Calculated properties

Calculations on substitutional bismuth on the aluminum site in ordered AlSb0.75As0.25 in #215 (ordered alloy, chemical potentials referenced to the elemental phases) with DFT-HSE06 (remark: not checked against measurements) yield an energy of defect formation with the Fermi level at the gap centre of 1.92 eV, an equilibrium charge state for a mid-gap Fermi level of 0.00 e, an energy of formation for net charge +2 with the electron chemical potential at the VBM of 1.21 eV, an energy of formation for net charge +1 with the electron chemical potential at the VBM of 1.34 eV and an energy of formation for net charge 0 with the electron chemical potential at the VBM of 1.92 eV.
With r2SCAN+rVV10, we obtain for a 2-atom Nb cluster on Cu(100) (lowest form found, unreacted with the surface) (remark: this method missed its lab check) an energy per atom to break the cluster up completely into isolated adatoms on the surface of 1.14 eV, an energy cost of splitting off one atom as an isolated adatom of 2.29 eV, an energy per atom relative to the bulk metal of 1.89 eV and a per-atom atomization energy of the supported cluster, to free atoms and the bare surface of 4.87 eV.
Calculations on Y substituting for Al near the a-Al2O3/a-InGaZnO4 interface (0.5 Å into the amorphous InGaZnO4 from interface 2, at a site bonded to 4 O) with DFT-HSE06 (remark: one site in one model) yield a net magnetic moment (spin only) in charge state 0 of 0.00 μB, a shortest bond distance from the Y atom, to a neighbouring O, charge state 0 of 2.142 Å and a net atomic charge on the Y atom from IAO population analysis, charge state 0 of 1.30 e.
Calculations on Ir on Ga's site in zinc-blende GaAs in F-43m (charge +1, spin 1/2, about C3v symmetry, nucleus: As with 4 Ga at 2.45 to 2.46 Å, 6.22 Å from the atom with the most spin, mean of 3 alike) with DD-PBE0 on HSE06 geometries (remark: sensitive to the k-mesh) yield a N↑ − N↓ in the atom's Voronoi cell of 0.018 electrons.
With optB86b-vdW on r2SCAN geometries, we obtain for Rh impurity in Ru2Al3 in I4/mmm (rich limits set by the pure elements or spontaneous vacancies, ignoring other compounds) (remark: the same calculation in r2SCAN missed its lab check; this route is in doubt) an activation energy for Ru-vacancy-mediated diffusion at equilibrium under Ru-rich conditions, referenced to the most stable site of 5.41 eV, an equilibrium activation energy for diffusion by the Al vacancy mechanism, relative to its most stable site (Ru-rich limit) of 3.91 eV, an equilibrium activation energy for diffusion by the Ru vacancy mechanism, relative to its most stable site (Al-rich limit) of 3.74 eV and an activation energy for Al-vacancy-mediated diffusion at equilibrium under Al-rich conditions, referenced to the most stable site of 7.81 eV.
With PBEsol on r2SCAN geometries, we obtain for Be_Ta in a-Ni50Ta50 (mean over sites) (remark: the same calculation in r2SCAN missed its lab check; a learned potential made the glass; some hops differ from the host atom's; only 2 sites gave a value; sites were chosen for an easy hop of the host's atom) an activation energy of the vacancy hop relative to that of Ta itself (difference in barriers minus vacancy binding) of 0.66 eV.
With optB88-vdW//rev-vdW-DF2, we obtain for Ni(CO)4* → Ni(CO)3* + CO* on Ni-precovered, Si-terminated NiSi2(111) (15.6 Ni/nm²) (1.15 nm² cell) (remark: the same calculation in rev-vdW-DF2 missed its lab check on clean surfaces' barriers; an adsorbed state may be short-lived; it may split as it lands; the saddle is mainly another motion than the bond's breaking) an energy barrier for the surface reaction from the adsorbed initial state of 0.10 eV.
Calculations on an adsorbed 5-atom W cluster on the clean hexagonal La2O3 (0001) facet with r2SCAN+rVV10 (remark: this method missed its lab check; reactions weren't searched for, so a lower one may exist) yield an energy of a surface-bond-breaking form relative to the ground-state intact form of 0.02 eV.
Calculations on the etch step H(g) → H (on the site's own C), with the surface's Si-C (the named bond) parted, which frees CH4 (the first reaction of H• near the C-Si back bond of (*Si)CH3; once the site has reacted with 2 H2) on (000-1) face of 4H-SiC with one hydrogen atom bonded to every surface carbon atom (0.98 nm² cell) with r2SCAN+rVV10 (remark: on the hexagonally stacked one of this polytype's two terraces) yield an outward dipole moment of the cell with the products adsorbed, relative to the unreacted surface of 0.05 e Å.
Calculations on a Ga–Ga defect pair (Ga(Zr)–Ga(Zr)) in monoclinic ZrO2 (charge -2, atom: Ga with 5 O at 1.92 to 2.06 Å, part of the defect) with DFT-r2SCAN yield a QTAIM atomic charge of Ga in the ground state of 1.97 e.
With DFT-r2SCAN, we obtain for a Zn atom (neighbours O at 1.96, 2.00 and 2.03 Å; H at 1.57 Å; nearest metal Zn at 2.72 Å; 1.57 Å from the defect) at an O vacancy with one H 2.3 Å away (charge +1; as H on metal; the missing O was bonded to 1 In, 1 Ga and 2 Zn; the metals nearest to the vacant site are Ga at 2.0 Å, Zn at 2.2 Å, Zn at 2.4 Å, In at 3.0 Å and Ga at 3.1 Å) in amorphous InGaZnO4 (remark: not checked against measurements; a learned potential made the glass; without the cell's charged background, about 0.2 eV higher per unit of positive charge; with the core hole its sign may differ) an initial-state Zn 1s binding energy relative to the average for zinc in the defect-free film of 0.47 eV and an initial-state Zn 1s core-level shift (CLS) from the same atom's binding energy in the pristine structure of 0.02 eV.
With transition-state theory on r2SCAN+rVV10, we obtain for the reaction Si-C + CH3OH → Si-OCH3 + H-C of one molecule with one Si-C bond in Si42C10O64 model of amorphous silicon oxycarbide containing 9 at.% carbon and no hydrogen (at one 1.95 Å bond picked as typical, with the attacked Si bonded to 2 O and 2 C, and the leaving C to 4 Si at angles of 96°, 103° and 127° to the bond) (remark: not checked against measurements; the glass is a bond-switching model; may be several orders of magnitude too high; no tunnelling or back reaction) a log₁₀ of the elementary-step rate constant in s⁻¹ once the molecule has reached the bond, at 25 °C of -29.2 and a lg r at 25 °C (reaction frequency r per bond in s⁻¹, gas uptake equilibrated at 1 bar) of -29.2.
With a mean-field microkinetic model on RPBE//rev-vdW-DF2 (worse than guessing on published processes), we obtain for thermal ALD of CuAl2 on Al/Cu-terminated θ-CuAl2(101) from Cu(P(CH3)3)(acac), then Al(N(CH3)2)3, then H2 (doses: 10 Pa for 2 s then 100 Pa for 10 s then 100 Pa for 10 s, with 5 s purges, acac: acetylacetonate) (remark: this model missed its lab check; growth from the precursor alone may be false; the precursor already loosens a ligand as it lands; the model has no sink for the precursor's carbon, so any that stays limits growth; saturation is unsure, as dense layers rebuild the surface; no growth of CuAl2, with solid C favoured; that may be false, as this functional puts deposition too far uphill) a net areal density of Al atoms added per cycle at 100 °C of 0.00 atoms/nm², a net areal density of Cu atoms added per cycle at 100 °C of 0.00 atoms/nm², a net areal density of Al atoms added per cycle at 200 °C of 0.00 atoms/nm², a net areal density of Cu atoms added per cycle at 200 °C of 0.00 atoms/nm², a net areal density of Al atoms added per cycle at 300 °C of 0.00 atoms/nm² and a net areal density of Cu atoms added per cycle at 300 °C of 0.00 atoms/nm².
With DFT-PBEsol, we obtain for P42/nmc Hf0.5Zr0.5O2 containing 3.12 cation% Ga, 3.12 cation% Sc and compensating vacancies on 1.56% of O sites (stress-free, one quasi-random Hf15Zr15GaScO63 cell) (remark: not checked against measurements; the tetragonal cell is distorted, and is tetragonal only on average) an average high-frequency dielectric constant ε_∞ of 5.30.
With DFT-r2SCAN, we obtain for interstitial S (S(i)) diffusion in MgO in Fm-3m (path: the lowest for long-range travel, charge 0) (remark: a rival form or path lies close; not checked against measurements) a migration barrier at a hydrostatic volumetric strain of -1.5% of 1.042 eV, a migration barrier at a hydrostatic volumetric strain of +1.5% of 1.045 eV, an E_m at -2% biaxial (001) in-plane strain, most favourable orientation of 0.764 eV, an E_m at +2% biaxial (001) in-plane strain, most favourable orientation of 0.750 eV, an activation energy for migration in the most favorable orientation, uniaxially stressed along [110] to -1% strain of 1.052 eV and an activation energy for migration in the most favorable orientation, uniaxially stressed along [110] to +1% strain of 0.926 eV.
With HISS, we obtain for a trivalent silicon defect bonded to three carbon atoms near the interface of SiO2 on the polar faces of 4H-SiC (0.8 Å into the 4H-SiC from interface 1, the Si face, (0001), of 4H-SiC against SiO2, total charge 0, reaction: Si-F + H2O → Si-OH + HF) (remark: one path at one site in one model; the bonds that change differ from those named; not checked against measurements) a forward reaction barrier of 2.83 eV, an E_TS − E_FS of 2.40 eV and a reaction energy ΔE_r (E_FS − E_IS) of 0.43 eV.
With PBEsol on r2SCAN+rVV10 geometries, we obtain for a Pbcn HfO2 (101) slab in vacuum (8 cation layers) (indexed on a 4.9 × 5.7 × 5.2 Å cell, with 2 H2O taken up on each face per 41 Å² cell) (remark: not checked against measurements) an energy with respect to the bulk monoclinic (P21/c) phase and isolated H2O at 0 K of 224.5 meV per cation and an energy of the parent bulk crystal relative to the bulk monoclinic (P21/c) phase of 133.1 meV per cation.
Calculations on a P–Ga defect pair (P(Ge)–Ga(Si)) in zincblende SiGe in F-43m (an ordered alloy, charge 0, C3v symmetry) with DFT-r2SCAN yield a ⟨d(P–Si)⟩ (defect P, 3 neighbors, 64-site cell, 1 k-point) of 2.335 Å and a net μ_spin of 0 μB.
With RPBE//rev-vdW-DF2, we obtain for the reaction HCOOH* + Br* → HCOO* + HBr* on Mo(321) precovered with 6.3 Br per nm² (1.11 nm² cell) (remark: not checked against measurements) an energy of reaction with all species adsorbed separately of 0.35 eV.
Calculations on Al(CH3)3 on iPr-dad-precovered Al/Ni-terminated NiAl(110) (1.2 iPr-dad/nm²) (1.64 nm² cell, iPr-dad: 1,4-diisopropyl-1,4-diazabutadiene) with rev-vdW-DF2 yield a net Bader charge of the adsorbate of -0.15 e, an adsorption-induced work function change of 0.26 eV and a largest harmonic frequency of the adsorbed species of 3005 1/cm.
Calculations on a Zn–Ge defect pair (Zn(Al)–Ge(Al)) in alpha-Al2O3 in R-3c (charge 0) with DFT-r2SCAN (remark: such values missed their lab check) yield a mean initial-state O 1s binding energy shift of 3 atoms at 1.5 Å from the defect centre, relative to the pristine crystal of 0.16 eV, a mean initial-state O 1s binding energy shift of 3 atoms at 2.7 Å from the defect centre, relative to the pristine crystal of -0.24 eV, a mean initial-state O 1s binding energy shift of 3 atoms at 2.9 Å from the defect centre, relative to the pristine crystal of 0.58 eV and a mean initial-state O 1s binding energy shift of 2 atoms at 4.6 Å from the defect centre, relative to the pristine crystal of -0.19 eV.
Calculations on S randomly substituted for Al in Al in Fm-3m (2.9 per 100 lattice sites) with r2SCAN on PBEsol geometries (remark: many defects may have changed form on relaxing) yield a N(E_F) of 0.37 states/(eV atom).
Calculations on an O atom (bonded to 4 Hf at 2.06 to 2.51 Å; 2.6 Å from the defect's centre; 4.3 Å into the amorphous HfO2 from the interface) at an O vacancy (charge -2; spin moment 2 μB; 5.1 Å into the amorphous HfO2 from the interface) in a stack of amorphous HfO2 on amorphous Al2O3 with DFT-HSE06 (remark: one small model of the interface; includes a wider rearrangement of the stack) yield a q_O (IAO, ground state) of -0.77 e.
With HSE06 on r2SCAN geometries, we obtain for an H atom (neighbours In at 1.71 Å (which has 4 O), In at 2.33 Å (4 O); nearest O at 2.33 and 2.59 Å) at an O vacancy holding one H (charge -1; as H on metal; the missing O was bonded to 2 In and 1 Ga; nearest metals In at 1.6 Å, Ga at 1.8 Å, In at 2.5 Å, Ga at 3.1 Å and Ga at 3.3 Å) in amorphous In-Ga-O with In:Ga = 1:2 (remark: such values missed their lab check, which had only other elements; a learned potential made the glass; metals trap two of the electrons, and in HSE06 such forms are almost never as stable as charge +1) a ²H quadrupolar coupling constant (C_Q) of 0.069 MHz and an EFG asymmetry parameter η of 0.13.